DFT results

Formula; Symmetry; Case; Functional; Calculated band-gap energy [eV]; measured
In2PdMg5; I4/mmm; (001) in-plane biaxial strain of +1%; DFT (LDA); 0.00; -
Ir4SiGe; Pmn21; -; DFT (r2SCAN); 0.00; -
HgCdTl4Si2S8; P-42m; -; evGW0@r2SCAN; 2.17; -
Cr6ZrGe6; P6/mmm; -1.5% axial strain in the [0001] direction; DFT (r2SCAN); 0.00; -
PtNb2Se6; C2/m; at 2 GPa; HLE17; 0.00; -
Mn2Co3Ga; P-3m1; -; DFT (r2SCAN); 0.00; -
Al3InS4; P63mc; -; HSE06+D3(BJ); 2.08; -
C40 CrSi2; P6222; +1.5% biaxial strain in the (0001) plane, other dimensions held; LC-ωPBE; 5.86; unstrained CrSi2 (P6222): band gap 0.3 eV (approximate value)
CdAgCe; P-62m; constrained to the CeCuCd lattice; DFT (r2SCAN); 0.00; -
C5H8Te3; C2/c; at 6 GPa; HISS+SOC; 0.56; -
Al2Ga2ZnMgO8; Imm2; (001) in-plane biaxial strain of -1%; PBE0; 6.18; -
Co16MoFe; C2/m; -; r2SCAN+rVV10; 0.00; -